DFT results

At the GGA-PBEsol level, the A step (close-packed, with a square microfacet) on the (111) surface of Ir in Fm-3m (unreconstructed, one layer high, from the vicinal (112) surface with terraces 6.3 Å wide, for the Ir atom with 7 neighbours within 3.25 Å) shows an outward displacement from the bulk position normal to the vicinal surface of -0.16 Å, an average relative bond-length change Δd/d_bulk of -2.3 % and an εd − EF (occupied states only) of -2.85 eV.
At the rev-vdW-DF2//r²SCAN+rVV10 level, the reaction Hf(NMe2)4 → Hf(NMe2)3* + NMe2* (Hf(NMe2)4 = tetrakis(dimethylamido)hafnium) at a full inhibitor layer of hexamethyldisilazane (bound by SiMe3(NHSiMe3) → Si2C6H18N* + ½ H2; 1.9 per nm²) on bare ruthenium(0001) (1.57 nm² cell) (remark: not checked against measurements; an unconfirmed saddle; the inhibitors move aside, over an unknown barrier) shows a ΔETS (vs. separated reactants) of 0.82 eV, a ΔE‡ (from the adsorbed state) of 1.35 eV and a shift of the transition-state energy by the inhibitor, inhibited less uninhibited surface, each at its best site of 3.38 eV.
At the LAK on r²SCAN geometries level, an O atom (bonded to 1 In, 1 Ga and 1 Zn; 1.59 Å from the defect) at an O vacancy holding two H (charge +2; as one H on metal and a hydroxyl; the missing O was bonded to 2 In, 1 Ga and 1 Zn; nearest metals Ga at 2.0 Å, In at 2.2 Å, Zn at 2.5 Å, In at 2.5 Å and Zn at 3.2 Å) in amorphous InGaZnO4 (remark: such values missed their lab check; a learned potential made the glass; the sign means little, as η is near 1) shows a C_Q(¹⁷O) of -3.44 MHz.
At the r²SCAN level, InGaZnO4:Ge (R3m, 25% substitution on the In site, [Ge] = 3.1×10²¹ cm⁻³) (crystal with Ga and Zn in separate layers, periodic array of neutral dopants, at the undoped r2SCAN lattice, no spin-orbit coupling) (remark: the same calculation in HSE06 missed its lab check) shows a computed carrier-induced bandgap shift at matched electron density (undoped host, uniform neutralising background) of -0.003 eV, an optical band gap widening (undoped host, same electron concentration, jellium background) of 1.999 eV, an optical effective mass of the undoped host with the same number of electrons added in a jellium background of 0.656 m_e and an unscreened Drude plasma energy with the dopants replaced by jellium at the same free-electron density of 2.54 eV.
At the r²SCAN+rVV10 level, the reaction SiH2Cl2(g) → SiH2Cl* + Cl* (dissociative adsorption; SiH2Cl goes to the N atom and Cl to the Ga atom) at two bonded surface atoms (bare Ga and bare N) on GaN(11-20) (clean surface) (1.14 nm² cell) shows a zero-point correction to the adsorption energy of the unreacted molecule of 0.02 eV and a zero-point correction to the reaction energy (from the separated reactants to the product) of 0.03 eV.
According to GGA-PBEsol, He interstitial at the 60° 1/2⟨110⟩ dislocation in Rh in Fm-3m, #225 (Burgers vector 1/2⟨110⟩, line along ⟨110⟩, glide plane (111), one defect per 8.0 Å of line) (remark: the same calculation in r2SCAN missed its lab check in other metals) has a segregation energy to the dislocation, sign chosen so that positive means attraction of 1.63 eV.
At the r²SCAN level, S on Nb's site at the coherent twin boundary on (112) in Nb in Im-3m (after sliding sideways from the ideal structure) shows a Bader charge of S at the site nearest the fault plane of -1.33 e, a shortest interatomic distance from S at the site adjacent to the fault plane (closest site) of 2.513 Å, a sulfur Bader net charge away from the fault (bulk-like site) of -1.31 e, a distance between S and its closest neighboring atom, far from the fault of 2.507 Å and a relaxation volume far from the fault of -4.1 Å3.
According to optB88-vdW//rev-vdW-DF2, the dissociation step *MoO(CH3)Cl → *MoOCl + *CH3 on the (110) facet of Mo (remark: the same calculation in rev-vdW-DF2 missed its lab check; an earlier saddle may be higher) has a forward barrier Ea,fwd, referenced to the adsorbed reactant of 0.04 eV.
At the r²SCAN+rVV10 level, wurtzite Al0.67Sc0.33N containing 8.33 at.% yttrium relative to total cations ((0001) film at -2% biaxial strain, one quasi-random Al28Sc16Y4N48 cell) shows an effective coordination number of nitrogen of 3.7 and an average length of bonds to N of 1.956 Å.
According to rev-vdW-DF2, the surface reaction OSiO_ads → SiO_ads + O_ads on IrAl(110), Al/Ir termination (remark: this method missed its lab check) has a forward barrier Ea,fwd, referenced to the adsorbed reactant of 1.26 eV.
At the ωB97M-V//ωB97X-D3(BJ) level, the gas-phase reaction HfCpCl3 + SiH3OH → Hf(OSiH3)CpCl2 + HCl (second reactant: a molecular model of a lone silanol, in its smallest model; surface modeled: silica) (remark: not checked against measurements) shows a ΔHr(T = 298 K) of -2.5 kJ mol⁻¹, a Gibbs free energy of reaction at 100 °C and 1 bar of 5.8 kJ mol⁻¹, a Gibbs free energy of reaction at 200 °C and 1 bar of 8.9 kJ mol⁻¹, a Gibbs free energy of reaction at 300 °C and 1 bar of 11.9 kJ mol⁻¹ and a Gibbs free energy of reaction at 400 °C and 1 bar of 15.1 kJ mol⁻¹.
At the HSE level, an O atom (bonded to 3 Al at 1.74 to 1.77 Å; 5.3 Å into the amorphous Al2O3 from the interface) in a stack of Al2O3/In-terminated InAs(001) (remark: one small model of the interface) shows an IAO atomic charge of oxygen in the electronic ground state of -0.91 e.
At the r²SCAN+rVV10 level, tetragonal (P42/nmc) ZrO2 with Al on 12.5% of the cation sites and Mo on 6.25% of the cation sites (stress-free, one quasi-random Zr26Al4Mo2O64 cell) (remark: not checked against measurements; the tetragonal cell is distorted, and is tetragonal only on average) shows a shortest axis of the pseudocubic unit cell of 5.034 Å, a middle pseudocubic lattice parameter of 5.053 Å and a max(apc, bpc, cpc) of 5.226 Å.
At the transition-state theory on HSE06-D3(BJ)//r²SCAN+rVV10 level, the reaction Ru(EtCp)2 → C14H17Ru* + H* (by C-H scission, and then H2O leaves to the gas, taking the surface's OH with it; Ru(EtCp)2 = bis(ethylcyclopentadienyl)ruthenium) on model of the native oxide film on cobalt, wurtzite CoO(0001) with bridging OH at a surface density of 5.7 nm⁻² (1.40 nm² cell, gas at 10 Pa) (remark: r2SCAN+rVV10 missed its lab check on sticking probabilities; an approximate top, which may be no true saddle; an upper limit; other bonds change too) shows a log10 of the net turnover frequency in s⁻¹ at 150 °C, neglecting competing reactions of -5.3, a log10 of the net turnover frequency in s⁻¹ at 250 °C, neglecting competing reactions of -3.8, a log10 of the net turnover frequency in s⁻¹ at 350 °C, neglecting competing reactions of -2.7 and a log10 of the net turnover frequency in s⁻¹ at 450 °C, neglecting competing reactions of -1.9.
At the r²SCAN+rVV10 level, lone gallium atom on a free-standing one-layer GaSe membrane with one missing Se atom in the top face (where it lands from above) (remark: this method missed its lab check) shows a height above the mid-plane of the sheet of 3.44 Å.
According to r²SCAN, a Zn atom (bonded to 4 O; 3.47 Å from the defect) at an O vacancy (charge 0; the missing O was bonded to 1 In, 1 Ga and 2 Zn; nearest metals Ga at 1.6 Å, Zn at 1.7 Å, In at 2.4 Å, Zn at 2.6 Å and Zn at 3.3 Å) in amorphous In-Ga-Zn oxide (In:Ga:Zn = 1:1:4) (remark: not checked against measurements; a learned potential made the glass; with the core hole its sign may differ) has an initial-state contribution to the Zn 1s binding energy shift from the average over Zn atoms in the defect-free film of 0.29 eV and an initial-state Zn 1s core-level shift (CLS) from the same atom's binding energy in the pristine structure of -0.07 eV.
At the HSE level, a Ge atom (bonded to 4 O at 1.72 to 1.74 Å; 3.6 Å into the amorphous GeO2 from the interface) in a stack of GeO2 on (111) germanium (remark: one small model of the interface) shows an IAO atomic charge of germanium in the electronic ground state of 1.66 e.
According to DD-PBE0 on HSE06 geometries, C_Al in sapphire (Al2O3) (charge 0, spin 1/2, about C3 symmetry, nucleus: O with 4 Al at 1.85 to 2.00 Å, 3.86 Å from the atom with the most spin, mean of 3 alike) has a ¹⁷O Fermi contact term of -6.25 MHz, an electron–nuclear dipolar coupling constant T for ¹⁷O (A∥ = A_iso + 2T) of -0.75 MHz, a CQ(¹⁷O) of 2.64 MHz and a local spin population from Voronoi analysis of 0.004 electrons.
According to r²SCAN+rVV10, Zr-doped wurtzite Al0.75Sc0.25N with Zr on 6.25% of cation sites and charge-compensating vacancies on 2.08% of cation sites ((0001) film at +2% biaxial strain, one quasi-random Al32Sc12Zr3N48 cell, single domain) (remark: functionals disagree widely) has a clamped-ion piezoelectric constant e33 of -0.28 C/m² and an internal-strain contribution to the piezoelectric constant e33 of 3.56 C/m².
According to PBEsol ΔSCF on r²SCAN+rVV10 geometries, an F atom (bonded to 2 W of the surface) of reacted NF3 (split into N (on W) and 3 × F (on W)) on bare W(110) (coverage 0.88 per nm²) (remark: not checked against measurements; other products may be lower) has a chemical shift of the fluorine 1s binding energy relative to fluorine bonded to nitrogen in NF3 vapour, corrected by adding the work function of the adsorbate-free surface of -5.43 eV.
At the r²SCAN+rVV10//rev-vdW-DF2 level, SiClOC(CH3)(CHC(CH3)(O))* → acac* + SiCl* on Co/Si-terminated CoSi2(110) (acac: acetylacetonate) (remark: not checked against measurements) shows a reaction energy E_rxn, non-interacting separate adsorbates of -0.41 eV.
At the TASK on r²SCAN+rVV10 geometries level, 2H-stacked WSe2 (P63/mmc) in which niobium substitutes for 4.17% of the tungsten atoms (impurity density 6.7×10²⁰ cm⁻³) (bulk layered crystal, periodic array of neutral dopants, at the undoped r2SCAN+rVV10 lattice, no spin-orbit coupling) (remark: not checked against measurements) shows a no. of itinerant holes per dopant atom of 1.
According to optB88-vdW//rev-vdW-DF2, the elementary step Al(CH3)3I* + * → Al(CH3)3* + I* on Cu(111) (remark: the same calculation in rev-vdW-DF2 missed its lab check; an adsorbate has partly split; only an estimate, as no saddle converged) has a forward barrier Ea,fwd, referenced to the adsorbed reactant of 0.08 eV.
At the r²SCAN level, Mg_i in wurtzite AlN in P63mc, #186 shows a magnesium Bader net charge at a total defect charge of +2 of 1.67 e and a magnesium Bader net charge at a total defect charge of 0 of 1.66 e.